Within DFT (PBEsol), Ag2MnSnS4 (I-42m) is found to have a formation energy per atom of -0.30 eV/atom.

Al4SbAs2P (P-42m) was studied in PET-OMAD-S+D3(BJ) (machine-learned potential), where its formation energy per atom equals -0.28 eV/atom.

CaSrZrSnO6 (F-43m) was studied in DFT (r2SCAN), where its formation energy per atom equals -2.95 eV/atom.

Within LAK, InGa3AlP5 (R3m) (remark: doubtful: it includes the strain energy of another functional's geometry) is found to have a formation energy per atom of -0.56 eV/atom.